orthorhombic HfO₂ (Pca2₁), La on the Hf site paired with N on the O site, in its lowest form at each charge
functional: r²SCAN
remark: not checked against measurements
relaxation volume at charge +1, Fermi level at the top of the valence band: 15.8 Å^3
relaxation volume at charge +1, Fermi level at the bottom of the conduction band: 17.5 Å^3

alpha-quartz SiO2 (P3221), Mg on Si's site next to interstitial K, in its lowest form at each charge
functional: r²SCAN
remark: depends on the cell's size; not checked against measurements
relaxation volume of the defect with charge 0: 45.8 Å^3

diamond cubic Si (Fd-3m), Au on Si's site next to Sb on Si's site, in its lowest form at each charge
functional: DD-r2SCAN
remark: the spin is unsure
relaxation volume of the defect with charge 0: 14.2 Å^3
minimum dE_f/dε over defect orientations for biaxial tensile strain in the (001) plane, charge state 0: -234 meV/%
maximum dE_f/dε over defect orientations for biaxial tensile strain in the (001) plane, charge state 0: -49 meV/%
minimum ∂E_form/∂ε over orientations, uniaxial tension along [110] with lateral relaxation, charge state 0: -129 meV/%
highest slope of formation energy vs. tensile strain among defect orientations, uniaxial stress along [110], charge 0: 18 meV/%

wurtzite ZnO (P63mc), Li on Zn's site next to N on O's site, in its lowest form at each charge
functional: r²SCAN
remark: not checked against measurements
relaxation volume at charge -1, Fermi level at the top of the valence band: -1.7 Å^3
relaxation volume at charge -1, Fermi level at the bottom of the conduction band: -3.4 Å^3
rate of change of the formation energy with equibiaxial tensile strain in (001), charge -1, Fermi level at the top of the valence band: -5 meV/%
strain coefficient of the formation energy for uniaxial stress along [100], tension positive, charge state q = -1, E_F = VBM: -1 meV/%

hexagonal Zr (P6₃/mmc), C hopping between interstitial positions, at the highest saddle for diffusion within the (001) plane, C next to 6 Zr
functional: r²SCAN
remark: rough, from a coarse k-mesh
defect relaxation volume: 5.1 Å^3

tetragonal GeO₂, Ga on the Ge site paired with Ga on the Ge site, in its lowest form at each charge
functional: HSEsol
remark: not checked against measurements
relaxation volume of the defect with charge 0: 6.9 Å^3

orthorhombic AlHf (Cmcm), N at a vacancy of Al near Al on Hf's site
functional: r²SCAN
remark: another form has nearly the same energy
relaxation volume V_rel calculated with a supercell of 192 lattice sites: -7.0 Å^3
minimum interatomic distance between the defect atom and Al: 2.08 angstrom

HfO₄Zr (Pc), C on the O site paired with C on the O site, an ordered alloy, in its lowest form at each charge
functional: DD-r2SCAN
remark: not checked against measurements
relaxation volume of the defect with charge 0: 7.4 Å^3
slope of the defect formation energy versus biaxial strain in the (001) plane (tensile positive) for charge state 0: -374 meV/%
formation energy change per unit tensile strain under [100] uniaxial stress, defect charge 0: -138 meV/%